amorphous-phase Ta$_2$O$_5$, reaction Ta-O + CH3OH → Ta-OCH3 + H-O of one molecule with one Ta-O bond, after reaction at a typical 1.84 Å bond between the Ta under attack (6 O neighbors) and the leaving O (2 Ta neighbors, bond angle 145°) / r2SCAN+rVV10 (remark: a learned potential made the glass; other bonds change too; the attacked bond doesn't fully break) / distance between the attacked Ta and the leaving O 2.04 Å / Ta–O_mol distance at the attacked Ta 2.06 Å / internuclear distance r from the transferred H to the O of the attacking molecule 3.07 Å / distance between the leaving O and the transferred H 0.98 Å